With a collision-limit estimate on ωB97M-V//PBE0-D3(BJ), we obtain for the gas-phase reaction Sn(vinyl)Cl3 → SnCl3 + vinyl (remark: not checked against measurements) a common logarithm of an upper bound on the high-pressure-limit rate constant in s⁻¹ at 200 °C of -15.1, a common logarithm of an upper bound on the high-pressure-limit rate constant in s⁻¹ at 300 °C of -9.1 and a common logarithm of an upper bound on the high-pressure-limit rate constant in s⁻¹ at 400 °C of -4.9.

With a collision-limit estimate on PBE0-D3(BJ), we obtain for the gas-phase reaction La(vinyl)Cl2 → LaCl2 + vinyl (remark: not checked against measurements) a common logarithm of an upper bound on the high-pressure-limit rate constant in s⁻¹ at 200 °C of -17.6, a common logarithm of an upper bound on the high-pressure-limit rate constant in s⁻¹ at 300 °C of -11.3 and a common logarithm of an upper bound on the high-pressure-limit rate constant in s⁻¹ at 400 °C of -6.8.

With a collision-limit estimate on PBE0-D3(BJ), we obtain for the gas-phase reaction [Zr(SMe)4]2 → 2 Zr(SMe)4 (remark: not checked against measurements) a common logarithm of an upper bound on the high-pressure-limit rate constant in s⁻¹ at 200 °C of 0.9, a common logarithm of an upper bound on the high-pressure-limit rate constant in s⁻¹ at 300 °C of 4.4 and a common logarithm of an upper bound on the high-pressure-limit rate constant in s⁻¹ at 400 °C of 6.9.

With a collision-limit estimate on CCSD(T)//PBE0-D3(BJ), we obtain for the gas-phase reaction CrBr3 → CrBr2 + Br (remark: not checked against measurements; the program warned about an electronic state) a common logarithm of an upper bound on the high-pressure-limit rate constant in s⁻¹ at 200 °C of -3.9, a common logarithm of an upper bound on the high-pressure-limit rate constant in s⁻¹ at 300 °C of -0.3 and a common logarithm of an upper bound on the high-pressure-limit rate constant in s⁻¹ at 400 °C of 2.3.